Simulation summary

Calculations on Cd2Hg3Te5 (space group R3m) (-1% biaxial strain in the (0001) plane) with Stillinger-Weber (force field) (remark: without LO-TO splitting) yield a highest Γ-point phonon frequency of 200 1/cm.